Simulation summary

Task: estimate the ωB97M-V//r2SCAN+rVV10 result for the etch reaction ZrF4(s) + 2 NH3(g) → ZrF4(NH3)2(g) of ZrF<sub>4</sub> in its bulk form [C2/c] (remark: only r2SCAN+rVV10 has a lab check's verdict).
Answer: overall reaction energy, normalised to the number of atoms removed 0.72 eV

Task: estimate the HSE06-D3(BJ)//r2SCAN+rVV10 result for the etch reaction NiCl2(s) + SMe2(g) → NiCl2(SMe2)(g) of bulk NiCl2 [R-3m] (remark: only r2SCAN+rVV10 has a lab check's verdict).
Answer: overall reaction energy, normalised to the number of atoms removed 1.39 eV

Task: estimate the ωB97M-V//r2SCAN+rVV10 result for the reaction Hf* + 4 F* + 2 SiCl4(g) → Hf vacancy + HfF2Cl2(g) + 2 SiFCl3(g) at a top Hf atom (originally bonded to already come out onto the surface, 6.3 Å from its site, and has 6 F) on fluorinated monoclinic HfO2(-111), with 18.3 F per nm² (in a rebuilt form of the surface, 1.31 nm² cell) (remark: r2SCAN+rVV10 missed its lab check on which materials etch; the surface has many rebuilt forms, and lower ones may exist; the surface is metastable, as it has a lower form).
Answer: overall reaction energy, normalised to the number of atoms removed 2.27 eV

Task: estimate the r2SCAN+rVV10 result for the reaction Ga* + 3 F* + 2 SiI4(g) → Ga vacancy + GaFI2(g) + 2 SiFI3(g) at a top Ga atom (originally bonded to 3 F and 2 O) on fluorinated β-phase Ga<sub>2</sub>O<sub>3</sub>(010) with 11.6 F per square nanometre (A = 1.37 nm² per surface cell) (remark: this method missed its lab check on which materials etch; the surface is metastable, as it has a lower form).
Answer: overall reaction energy, normalised to the number of atoms removed 2.62 eV

Q: What does rev-vdW-DF2//r2SCAN+rVV10 give for the reaction La* + 3 F* + Hhfac(g) → La vacancy + LaF2(hfac)(g) + HF(g) at a top La atom (originally bonded to 9 F) on (0001)-oriented LaF<sub>3</sub> surface (A = 1.33 nm² per surface cell) (remark: r2SCAN+rVV10 missed its lab check on which materials etch)?
A: The overall reaction energy, normalised to the number of atoms removed is 4.88 eV.

Task: estimate the rev-vdW-DF2//r2SCAN+rVV10 result for the reaction Hf* + 4 F* + HCl(g) → Hf vacancy + HfF3Cl(g) + HF(g) at a top Hf atom (originally bonded to already come out onto the surface, 6.3 Å from its site, and has 6 F) on m-HfO<sub>2</sub>(-111) fluorinated to 18.3 F per nm² (1.31 nm² cell of a rebuilt version of the surface) (remark: r2SCAN+rVV10 missed its lab check on which materials etch; the surface has many rebuilt forms, and lower ones may exist; the surface is metastable, as it has a lower form).
Answer: overall reaction energy, normalised to the number of atoms removed 2.45 eV

Q: What does rev-vdW-DF2//r2SCAN+rVV10 give for the reaction Zn* + 2 CF3COOH(g) → Zn vacancy holding 2 H + Zn(CF3COO)2(g) at a top Zn atom (originally bonded to 3 O) on bare wz-ZnO(10-10) (A = 1.34 nm² per surface cell) (remark: r2SCAN+rVV10 missed its lab check on which materials etch)?
A: The overall reaction energy, normalised to the number of atoms removed is -0.32 eV.

Task: estimate the ωB97M-V//r2SCAN+rVV10 result for the reaction Al* + 3 F* + SiI4(g) → Al vacancy + AlF2I(g) + SiFI3(g) at a top Al atom (originally bonded to 5 F) on AlF<sub>3</sub> (amorphous) (A = 1.39 nm² per surface cell) (remark: r2SCAN+rVV10 missed its lab check on which materials etch; one site of one small amorphous model).
Answer: overall reaction energy, normalised to the number of atoms removed 3.95 eV

Task: estimate the rev-vdW-DF2//r2SCAN+rVV10 result for the reaction In* + 3 HCl(g) + 2 PEt3(g) → In vacancy holding 3 H + InCl3(PEt3)2(g) at a top In atom (originally bonded to 5 O) on clean (111) surface of bixbyite In<sub>2</sub>O<sub>3</sub> (A = 1.78 nm² per surface cell) (remark: not checked against measurements).
Answer: overall reaction energy, normalised to the number of atoms removed -3.72 eV

Task: estimate the RPBE//r2SCAN+rVV10 result for the reaction Zr* + 4 F* + Al(CH3)3(g) → Zr vacancy + ZrF3(CH3)(g) + AlF(CH3)2(g) at a top Zr atom (originally bonded to 6 F) on ZrF<sub>4</sub> (amorphous) (A = 1.39 nm² per surface cell) (remark: r2SCAN+rVV10 missed its lab check on which materials etch; one site of one small amorphous model).
Answer: overall reaction energy, normalised to the number of atoms removed 1.60 eV

Q: What does r2SCAN+rVV10 give for the reaction Pt* + 2 HCl(g) + 2 NH3(g) → PtCl2(NH3)2(g) + H2(g) at the added Pt atom (originally bonded to 3 Pt) on Pt(111) slab with an adatom (A = 1.67 nm² per surface cell) (remark: not checked against measurements; r2SCAN+rVV10's magnetism here may be an artefact)?
A: The overall reaction energy, normalised to the number of atoms removed is -1.84 eV.

Q: What does rev-vdW-DF2//r2SCAN+rVV10 give for the reaction Al* + 3 F* + iPrOH(g) → Al vacancy + AlF2(OiPr)(g) + HF(g) at a top Al atom (originally bonded to 3 O and 3 F) on fluorinated α-phase Al<sub>2</sub>O<sub>3</sub>(0001) with 15.3 F per square nanometre (A = 1.37 nm² per surface cell) (remark: r2SCAN+rVV10 missed its lab check on which materials etch)?
A: The overall reaction energy, normalised to the number of atoms removed is 4.46 eV.